Computed values

Q: What does HSE06 on r²SCAN geometries give for an O atom (bonded to 2 In and 2 Zn at 1.95 to 2.20 Å) in amorphous mixed oxide of indium, gallium and zinc in the atomic proportions 2:1:2 (quenched sample no. 5, free of defects) (remark: such values missed their lab check; a learned potential made the glass)?
A: The ¹⁷O quadrupolar coupling constant C_Q is 2.51 MHz.

Task: estimate the r2SCAN result for an O atom (bonded to 4 In; 3.97 Å from the defect) at an O vacancy holding two H (charge 0; as two H on metals; the missing O was bonded to 2 In and 2 Zn; nearest metals Zn at 2.1 Å, In at 2.3 Å, In at 2.5 Å, In at 3.0 Å and Zn at 3.3 Å) in amorphous ternary oxide containing indium and zinc in a mole ratio of 2 to 1 (remark: such values missed their lab check; a learned potential made the glass; includes a lasting rearrangement of the glass).
Answer: ¹⁷O quadrupolar coupling constant C_Q 1.90 MHz and electric-field-gradient (EFG) asymmetry η 0.49

Q: What does LAK on r²SCAN geometries give for an O atom (bonded to 1 In and 2 Ga; 3.84 Å from the defect) at an O vacancy (charge +2; the missing O was bonded to 2 Ga and 1 Zn; nearest metals Ga at 1.9 Å, Zn at 2.1 Å, Ga at 2.6 Å, Ga at 3.4 Å and Ga at 3.4 Å) in amorphous In-Ga-Zn oxide (In:Ga:Zn = 1:4:1) (remark: such values missed their lab check; a learned potential made the glass; includes a lasting rearrangement of the glass; the sign means little, as η is near 1)?
A: The ¹⁷O quadrupolar coupling constant C_Q is -2.32 MHz.

Task: estimate the r2SCAN result for an O atom (bonded to 3 In and 1 Ga at 1.96 to 2.25 Å) in amorphous mixed oxide of indium, gallium and zinc in the atomic proportions 3:2:1 (quenched sample no. 4, free of defects) (remark: such values missed their lab check; a learned potential made the glass).
Answer: ¹⁷O quadrupolar coupling constant C_Q 4.04 MHz and electric-field-gradient (EFG) asymmetry η 0.52

Task: estimate the LAK on r²SCAN geometries result for an O atom (bonded to 1 In and 2 Ga; 3.58 Å from the defect) at an O vacancy (charge +2; the missing O was bonded to 3 In; nearest metals In at 2.2 Å, In at 2.4 Å, In at 2.7 Å, Ga at 2.8 Å and Zn at 3.3 Å) in amorphous In-Ga-Zn oxide (In:Ga:Zn = 2:3:1) (remark: such values missed their lab check; a learned potential made the glass).
Answer: ¹⁷O quadrupolar coupling constant C_Q 3.83 MHz

Q: What does LAK on r²SCAN geometries give for an O atom (neighbours Ga at 1.95 Å (which has 5 O), In at 2.11 Å (6 O), In at 2.22 Å (6 O), In at 2.26 Å (6 O); 2.74 Å from the defect) at interstitial H (charge -1; as H on metal; nearest metals In at 1.9 Å, In at 1.9 Å, Ga at 2.6 Å, In at 3.2 Å and Ga at 3.3 Å) in amorphous ternary oxide containing indium and gallium in a mole ratio of 2 to 1 (remark: such values missed their lab check; a learned potential made the glass; usually not the lowest form at this charge; includes a lasting rearrangement of the glass; the sign means little, as η is near 1)?
A: The ¹⁷O quadrupolar coupling constant C_Q is 1.83 MHz and the electric-field-gradient (EFG) asymmetry η is 0.99.

Task: estimate the HSE06 on r²SCAN geometries result for an O atom (bonded to 1 In, 1 Ga and 1 Zn; 1.99 Å from the defect) at interstitial H (charge -1; as a hydroxyl; nearest metals Zn at 2.4 Å, Zn at 2.4 Å, Zn at 2.5 Å, Zn at 2.8 Å and In at 2.9 Å) in amorphous In-Ga-Zn oxide (In:Ga:Zn = 1:1:2) (remark: such values missed their lab check; a learned potential made the glass; it may ionize in a larger cell; metals trap two of the electrons, and in HSE06 such forms are almost never as stable as charge +1; includes a lasting rearrangement of the glass).
Answer: ¹⁷O quadrupolar coupling constant C_Q 4.83 MHz

Q: What does HSE06 on r²SCAN geometries give for an O atom (bonded to 4 In; 3.10 Å from the defect) at an O vacancy with one H 3.3 Å away (charge -1; as H on metal; the missing O was bonded to 3 In and 1 Zn; the metals nearest to the vacant site are In at 1.7 Å, In at 2.1 Å, In at 2.5 Å, In at 2.7 Å and Zn at 3.7 Å) in amorphous mixed oxide of indium, gallium and zinc in the atomic proportions 3:1:2 (remark: such values missed their lab check; a learned potential made the glass; it may ionize in a larger cell; metals trap two of the electrons, and in HSE06 such forms are almost never as stable as charge +1)?
A: The ¹⁷O quadrupolar coupling constant C_Q is -1.61 MHz.

Q: What does HSE06 on r²SCAN geometries give for an O atom (bonded to 3 Ga; 2.95 Å from the defect) at an O vacancy with one H 2.2 Å away (charge -1; as H on metal; the missing O was bonded to 2 Ga and 1 Zn; the metals nearest to the vacant site are Ga at 1.6 Å, Ga at 1.7 Å, Zn at 2.4 Å, Ga at 3.0 Å and Ga at 3.1 Å) in amorphous ternary oxide containing gallium and zinc in a mole ratio of 5 to 1 (remark: such values missed their lab check; a learned potential made the glass; metals trap two of the electrons)?
A: The ¹⁷O quadrupolar coupling constant C_Q is 4.62 MHz.

Q: What does LAK on r²SCAN geometries give for an O atom (bonded to 3 Zn; 2.94 Å from the defect) at an O vacancy holding one H (charge -1; as H on metal; the missing O was bonded to 1 Ga and 2 Zn; nearest metals Ga at 1.5 Å, Zn at 1.5 Å, Zn at 1.9 Å, Zn at 3.1 Å and Zn at 3.2 Å) in amorphous Ga-Zn oxide (Ga:Zn = 1:5) (remark: such values missed their lab check; a learned potential made the glass; it may ionize in a larger cell; metals trap two of the electrons, and in HSE06 such forms are almost never as stable as charge +1)?
A: The ¹⁷O quadrupolar coupling constant C_Q is 2.05 MHz.

Q: What does LAK on r²SCAN geometries give for an O atom (bonded to 2 In and 1 Ga; 2.41 Å from the defect) at interstitial H (charge -1; as H on metal; nearest metals Ga at 1.6 Å, In at 2.0 Å, Ga at 2.7 Å, In at 2.7 Å and Ga at 3.3 Å) in amorphous ternary oxide containing indium and gallium in a mole ratio of 1 to 1 (remark: such values missed their lab check; a learned potential made the glass; usually not the lowest form at this charge)?
A: The ¹⁷O quadrupolar coupling constant C_Q is 3.46 MHz.

Task: estimate the HSE06 on r²SCAN geometries result for an O atom (bonded to 1 Ga and 3 Zn; 3.06 Å from the defect) at an O vacancy (charge +2; the missing O was bonded to 1 In and 3 Zn; nearest metals Zn at 2.0 Å, Zn at 2.0 Å, In at 2.4 Å, Zn at 2.5 Å and Zn at 2.9 Å) in amorphous mixed oxide of indium, gallium and zinc in the atomic proportions 1:3:6 (remark: such values missed their lab check; a learned potential made the glass).
Answer: ¹⁷O quadrupolar coupling constant C_Q -2.47 MHz

Q: What does r2SCAN give for an O atom (bonded to 2 Ga; 3.89 Å from the defect) at interstitial H (charge +1; as a hydroxyl; nearest metals Ga at 2.4 Å, Ga at 2.5 Å, Ga at 2.6 Å, In at 2.8 Å and Ga at 2.8 Å) in amorphous ternary oxide containing indium and gallium in a mole ratio of 1 to 5 (remark: such values missed their lab check; a learned potential made the glass)?
A: The ¹⁷O quadrupolar coupling constant C_Q is 4.50 MHz and the electric-field-gradient (EFG) asymmetry η is 0.81.

Q: What does LAK on r²SCAN geometries give for an O atom (bonded to 1 In, 1 Ga and 1 Zn; 3.74 Å from the defect) at interstitial H (charge +1; as a hydroxyl; nearest metals Ga at 2.4 Å, Zn at 2.6 Å, Ga at 2.7 Å, Ga at 3.3 Å and In at 3.4 Å) in amorphous mixed oxide of indium, gallium and zinc in the atomic proportions 1:2:1 (remark: such values missed their lab check; a learned potential made the glass)?
A: The ¹⁷O quadrupolar coupling constant C_Q is 4.31 MHz.

Task: estimate the HSE06 on r²SCAN geometries result for an O atom (bonded to 3 Ga; 3.21 Å from the defect) at an O vacancy with one H 2.5 Å away (charge -1; as H on metal; the missing O was bonded to 2 In, 1 Ga and 1 Zn; the metals nearest to the vacant site are In at 1.8 Å, In at 1.9 Å, Ga at 2.3 Å, Zn at 2.5 Å and Zn at 3.7 Å) in amorphous mixed oxide of indium, gallium and zinc in the atomic proportions 1:3:2 (remark: such values missed their lab check; a learned potential made the glass; metals trap two of the electrons, and in HSE06 such forms are almost never as stable as charge +1).
Answer: ¹⁷O quadrupolar coupling constant C_Q 5.60 MHz

Q: What does LAK on r²SCAN geometries give for an O atom (bonded to 4 In; 3.58 Å from the defect) at an O vacancy (charge +2; the missing O was bonded to 2 In and 1 Ga; nearest metals In at 2.3 Å, Ga at 2.3 Å, In at 2.4 Å, Ga at 3.2 Å and In at 3.4 Å) in amorphous ternary oxide containing indium and gallium in a mole ratio of 3 to 1 (remark: such values missed their lab check; a learned potential made the glass; includes a lasting rearrangement of the glass; the sign means little, as η is near 1)?
A: The ¹⁷O quadrupolar coupling constant C_Q is -1.84 MHz.